Computed values

ωB97M-V//ωB97X-D3(BJ) run on the gas-phase dissociation WF5(OtBu)⁺ → WF5 + OtBu⁺ (rearranged) (remark: not checked against measurements; the ion is at best metastable) finished: dissociation energy at 0 K = -0.63 eV
ωB97M-V//ωB97X-D3(BJ) run on unimolecular decomposition of gaseous In(OSiH3)⁻ to SiH3O and the atomic anion In⁻ (remark: not checked against measurements; an atom's spin-orbit lowering may be too small) finished: dissociation energy at 0 K = 4.46 eV
ωB97M-V//ωB97X-D3(BJ) run on gas-phase dissociation GaF3(SMe2)⁺ (in loosely held pieces) → GaF3 + Me2S⁺ (remark: not checked against measurements) finished: dissociation energy at 0 K = 0.33 eV
ωB97M-V//ωB97X-D3(BJ) run on the gas-phase dissociation TaCl2(NMe2)⁻ → TaCl2 + NMe2⁻ (remark: not checked against measurements; a ground state's spin is unsure) finished: dissociation energy at 0 K = 4.47 eV
ωB97M-V//ωB97X-D3(BJ) run on gas-phase dissociation Cu(acac)(CO)⁻ → Cu(CO)⁻ (as loosely held pieces) + acac, acac: acetylacetonato (remark: not checked against measurements; a ground state's spin is unsure; the ion is at best metastable) finished: dissociation energy at 0 K = 3.62 eV
ωB97M-V//ωB97X-D3(BJ) run on gas-phase fragmentation of the CHBrI2⁻ anion to H⁻ and neutral CBrI2 (remark: not checked against measurements) finished: dissociation energy at 0 K = 4.58 eV
ωB97M-V//ωB97X-D3(BJ) run on gas-phase dissociation AlHMe2⁺ → AlHMe + CH3⁺ (remark: not checked against measurements) finished: dissociation energy at 0 K = 4.16 eV
ωB97M-V//ωB97X-D3(BJ) run on gas-phase fragmentation of the SeBr2⁻ anion to Br⁻ and neutral SeBr (remark: not checked against measurements) finished: dissociation energy at 0 K = 1.11 eV
ωB97M-V//ωB97X-D3(BJ) run on formation of the GeCl3⁻ product ion from gas-phase GeCl3(OCH2CF3)⁻ by OCH2CF3 loss (remark: not checked against measurements) finished: dissociation energy at 0 K = 1.72 eV
ωB97M-V//ωB97X-D3(BJ) run on gas-phase dissociation SiHEt⁻ → SiH⁻ + C2H5 (remark: not checked against measurements) finished: dissociation energy at 0 K = 2.54 eV
ωB97M-V//ωB97X-D3(BJ) run on the gas-phase dissociation CHFCl2⁻ (in loosely held pieces) → CFCl2 + H⁻ (remark: not checked against measurements) finished: dissociation energy at 0 K = 4.07 eV
ωB97M-V//ωB97X-D3(BJ) run on WBr4⁺ + O dissociation channel of the isolated, rearranged WOBr4⁺ ion (remark: not checked against measurements) finished: dissociation energy at 0 K = 4.23 eV
ωB97M-V//ωB97X-D3(BJ) run on the gas-phase dissociation ZnCp2⁻ (rearranged) → ZnCp⁻ + Cp (remark: not checked against measurements) finished: dissociation energy at 0 K = 1.12 eV
ωB97M-V//ωB97X-D3(BJ) run on gas-phase dissociation WF5(NHMe)⁻ → WF5⁻ + NHMe (remark: not checked against measurements) finished: dissociation energy at 0 K = 3.47 eV
ωB97M-V//ωB97X-D3(BJ) run on gas-phase fragmentation of the SiHBr⁻ anion to Br⁻ and neutral SiH (remark: not checked against measurements) finished: dissociation energy at 0 K = 1.71 eV
ωB97M-V//ωB97X-D3(BJ) run on gas-phase dissociation GaMe2(NHtBu)⁻ → GaMe2⁻ + NHtBu (remark: not checked against measurements; the ion is at best metastable) finished: dissociation energy at 0 K = 2.47 eV
ωB97M-V//ωB97X-D3(BJ) run on gas-phase fragmentation of the HfFCl2⁻ anion to F⁻ and neutral HfCl2 (remark: not checked against measurements) finished: dissociation energy at 0 K = 4.65 eV
ωB97M-V//ωB97X-D3(BJ) run on the gas-phase dissociation Me2SO2⁻ (in loosely held pieces) → CH3SO2 + CH3⁻, parent molecule: dimethyl sulfone (remark: not checked against measurements; the ion is at best metastable; a dipole-bound anion wouldn't show in this basis) finished: dissociation energy at 0 K = 2.54 eV
ωB97M-V//ωB97X-D3(BJ) run on the gas-phase dissociation S(O)H2⁺ → H2S⁺ + O (remark: not checked against measurements) finished: dissociation energy at 0 K = 3.15 eV
ωB97M-V//ωB97X-D3(BJ) run on SiFCl⁺ → SiCl⁺ + F (gas phase) (remark: not checked against measurements) finished: dissociation energy at 0 K = 3.40 eV
ωB97M-V//ωB97X-D3(BJ) run on gas-phase dissociation GaCl3(NHMe2)⁺ (in loosely held pieces) → GaCl2(NHMe2)⁺ + Cl (remark: not checked against measurements) finished: dissociation energy at 0 K = 1.54 eV
ωB97M-V//ωB97X-D3(BJ) run on gas-phase reaction NbO2Cl⁻ → NbOCl⁻ + O (remark: not checked against measurements) finished: dissociation energy at 0 K = 7.41 eV
ωB97M-V//ωB97X-D3(BJ) run on SeO2(OH)⁺ → SeO(OH)⁺ + O (gas phase) (remark: not checked against measurements) finished: dissociation energy at 0 K = 1.05 eV
ωB97M-V//ωB97X-D3(BJ) run on Ru(CO)3(PF3) + CO⁺ product channel in the gas-phase dissociation of Ru(CO)4(PF3)⁺ (remark: not checked against measurements) finished: dissociation energy at 0 K = 8.15 eV
ωB97M-V//ωB97X-D3(BJ) run on gas-phase dissociation ZnH(OSiMe3)⁺ → Zn(OSiMe3) + H⁺ (remark: not checked against measurements) finished: dissociation energy at 0 K = 8.12 eV
ωB97M-V//ωB97X-D3(BJ) run on reaction TiH2Cl⁺(g, rearranged) → TiH2(g) + Cl⁺(g) (remark: not checked against measurements) finished: dissociation energy at 0 K = 10.23 eV
ωB97M-V//ωB97X-D3(BJ) run on gas-phase fragmentation of the TaO2⁻ anion to O⁻ and neutral TaO (remark: not checked against measurements) finished: dissociation energy at 0 K = 7.34 eV
ωB97M-V//ωB97X-D3(BJ) run on gas-phase fragmentation of the GeF3Cl⁻ anion to Cl⁻ and neutral GeF3 (remark: not checked against measurements) finished: dissociation energy at 0 K = 2.10 eV
ωB97M-V//ωB97X-D3(BJ) run on gas-phase dissociation MoMeF2⁻ → MoMeF + F⁻ (remark: not checked against measurements) finished: dissociation energy at 0 K = 3.16 eV
ωB97M-V//ωB97X-D3(BJ) run on the gas-phase dissociation AsH2(NMe2)⁻ → AsH2 + NMe2⁻ (remark: not checked against measurements; the ion is at best metastable) finished: dissociation energy at 0 K = 1.03 eV
ωB97M-V//ωB97X-D3(BJ) run on gas-phase dissociation SiH(vinyl)⁺ → SiH + C2H3⁺ (remark: not checked against measurements) finished: dissociation energy at 0 K = 3.88 eV
ωB97M-V//ωB97X-D3(BJ) run on gas-phase dissociation GaMe3(CO)⁺ → GaMe3⁺ + CO (remark: not checked against measurements) finished: dissociation energy at 0 K = 0.37 eV